Computed values

low-density amorphous InGaZnO$_4$ (4.75 g/cm³), 24 Zn atoms, pristine, quenched model 5 by HSE06 on r²SCAN geometries (remark: such values missed their lab check; a learned potential made the glass) => all-site mean magnitude of C_Q (eQV_zz/h) for ⁶⁷Zn 24.8 MHz, mean absolute ⁶⁷Zn C_Q of the 23 ZnO4 sites 23.7 MHz